Calculated properties

H transport along the Σ11 (113)/[1-10] symmetric tilt grain boundary in face-centred cubic Rh; PBEsol (remark: the same calculation in r2SCAN missed its lab check); substitutional H energy relative to the most stable H site there: 1.51 eV; E(H_i) − E(most stable H state there): 0.00 eV